First-principles data

r2SCAN, averaged at 300 K gives Li1 O1 Rb1 [Pnma] a direction-averaged hole mass of 13.41 mₑ.
a calculation of effective masses (r2SCAN on HSE06's structure, without spin-orbit coupling) predicts that double perovskite Ba2ZnMoO6 has a direction-averaged hole mass of 1.03 mₑ, a m*_DOS,e of 3.39 mₑ, a minimum directional electron effective mass of 1.59 mₑ, a m*e along the heaviest axis of 1.59 mₑ, an energy separation to the next conduction band at the CBM of 0.90 eV and a density of states effective mass of holes mdh of 9.64 mₑ.
r2SCAN, averaged at 300 K gives CaNH [R3m] a direction-averaged hole mass of 0.84 mₑ.
r2SCAN+rVV10, averaged at 300 K gives Br1 O2 Ta1 [Cmcm] a direction-averaged hole mass of 2.00 mₑ.
r2SCAN+rVV10, averaged at 300 K predicts that Hg1 Mg1 O2 [R-3m] has a direction-averaged hole mass of 2.09 mₑ.
r2SCAN, averaged at 300 K predicts that Ag3 Li9 Sb4 [P-43m] has a direction-averaged hole mass of 0.29 mₑ.
r2SCAN, averaged at 300 K gives 2H-MoTe2 [P6_3/mmc] a direction-averaged hole mass of 1.24 mₑ.
a calculation of effective masses (r2SCAN on HSE06's structure, without spin-orbit coupling) gives Ca1 Lu1 N1 O1 [P4/mmm] a direction-averaged hole mass of 0.36 mₑ, a m*_DOS,e of 0.38 mₑ, a minimum directional electron effective mass of 0.19 mₑ, a m*e along the heaviest axis of 1.42 mₑ, an energy separation to the next conduction band at the CBM of 2.38 eV and a density of states effective mass of holes mdh of 0.90 mₑ.
r2SCAN+rVV10, averaged at 300 K predicts that Zn(OH)2 [P-3m1] has a direction-averaged hole mass of 1.34 mₑ.
r2SCAN, averaged at 300 K predicts that Tl2TiO3 [Cmcm] has a direction-averaged hole mass of 1.30 mₑ.
a calculation of effective masses (r2SCAN on HSE06+D3's structure, without spin-orbit coupling) gives LiCaSb [Pnma] a direction-averaged hole mass of 0.27 mₑ, a m*_DOS,e of 0.76 mₑ, a minimum directional electron effective mass of 0.21 mₑ, a m*e along the heaviest axis of 1.32 mₑ, an energy separation to the next conduction band at the CBM of 0.59 eV and a density of states effective mass of holes mdh of 0.32 mₑ.
r2SCAN+rVV10, averaged at 300 K predicts that CuCrS2 [R3m] has a direction-averaged hole mass of 1.13 mₑ.
r2SCAN, averaged at 300 K predicts that K2 O3 Zr1 [C2/m] has a direction-averaged hole mass of 2.56 mₑ.
r2SCAN, averaged at 300 K gives Ca1 Ge1 I4 [Pmma] a direction-averaged hole mass of 0.51 mₑ.
r2SCAN+rVV10, averaged at 300 K gives Ag2 Br6 Pt1 [P-3] a direction-averaged hole mass of 2.34 mₑ.
r2SCAN+rVV10, averaged at 300 K gives ZrSeS2 [Pm] a direction-averaged hole mass of 1.68 mₑ.
a calculation of effective masses (r2SCAN on HSE06's structure, without spin-orbit coupling) predicts that BaCaSn2O6 [Pmc21] has a direction-averaged hole mass of 2.66 mₑ, a m*_DOS,e of 0.37 mₑ, a minimum directional electron effective mass of 0.34 mₑ, a m*e along the heaviest axis of 0.41 mₑ, an energy separation to the next conduction band at the CBM of 2.96 eV and a density of states effective mass of holes mdh of 4.61 mₑ.
r2SCAN, averaged at 300 K predicts that Bi2 O5 Si1 [Aem2] has a direction-averaged hole mass of 1.43 mₑ.
r2SCAN+rVV10, averaged at 300 K gives Cd1 Sb4 Si2 Zn1 [I-4] a direction-averaged hole mass of 0.30 mₑ.
r2SCAN, averaged at 300 K gives Br1 Li1 Pb1 Se1 [P4/nmm] a direction-averaged hole mass of 0.22 mₑ.
r2SCAN+rVV10, averaged at 300 K predicts that Cr1 I1 Te2 [Cmcm] has a direction-averaged hole mass of 0.41 mₑ.
PBE, averaged at 300 K gives Rb2 Sn2 Te3 [I2_13] a direction-averaged hole mass of 0.92 mₑ.
r2SCAN, averaged at 300 K predicts that NaPSe2 [Pm] has a direction-averaged hole mass of 0.39 mₑ.
r2SCAN, averaged at 300 K predicts that Na1 P1 Zn1 [P4/nmm] has a direction-averaged hole mass of 0.45 mₑ.
r2SCAN+rVV10, averaged at 300 K gives Ba1 Pb2 S3 [Pmmn] a direction-averaged hole mass of 0.49 mₑ.
r2SCAN, averaged at 300 K predicts that B1 O3 P1 Sr3 [P6_3/mmc] has a direction-averaged hole mass of 1.16 mₑ.
r2SCAN, averaged at 300 K gives Ca5 N6 Si2 [C2/m] a direction-averaged hole mass of 1.71 mₑ.
Experiment gives CaO (phase not stated) an electron mass of 0.5 m_e (700 K, Hall mobility). a calculation of effective masses (r2SCAN on HSE06's structure, without spin-orbit coupling) gives B1 CaO a direction-averaged hole mass of 1.42 mₑ, a m*_DOS,e of 1.34 mₑ, a minimum directional electron effective mass of 0.57 mₑ, a m*e along the heaviest axis of 0.57 mₑ, an energy separation to the next conduction band at the CBM of 4.61 eV and a density of states effective mass of holes mdh of 3.45 mₑ.
r2SCAN, averaged at 300 K gives Ge1 O3 Sr1 [Pm-3m] a direction-averaged hole mass of 1.72 mₑ.
a calculation of effective masses (r2SCAN on HSE06's structure, without spin-orbit coupling) predicts that perovskite SrTaO2N has a direction-averaged hole mass of 0.40 mₑ, a m*_DOS,e of 0.95 mₑ, a minimum directional electron effective mass of 0.38 mₑ, a m*e along the heaviest axis of 1.28 mₑ, an energy separation to the next conduction band at the CBM of 0.11 eV and a density of states effective mass of holes mdh of 0.87 mₑ.
r2SCAN+rVV10, without spin-orbit coupling, averaged at 300 K gives P2 Sr1 Zn2 [P-3m1] a direction-averaged hole mass of 0.36 mₑ.
r2SCAN+rVV10, averaged at 300 K gives Br2 Cr1 Pb2 S2 [I4/mmm] a direction-averaged hole mass of 1.84 mₑ.